Crystal & System & Theory & Remark & Result \\
\hline
Ru(0001), with a quarter layer of O in hcp hollows (2×2) & C atom (bonded to 3 H and S) of intact adsorbed MeSH, coverage 0.99 per nm² & RPBE ΔSCF on r2SCAN+rVV10 geometries & not checked against measurements & core-level C 1s binding-energy shift (relative to C bonded to 3 H and S in gaseous MeSH, after adding the adsorbate-free surface's work function) -1.68 eV \\
dissociative ionization of gaseous SiCl$_{3}$(NSi$_{2}$H$_{6}$) to SiCl$_{3}$⁺ + NSi$_{2}$H$_{6}$ + 2e⁻ by electron impact & - & B2GP-PLYP-D3(BJ)//ωB97X-D3(BJ) & not checked against measurements & thermochemical threshold E$_{th}$(0 K) 12.86 eV \\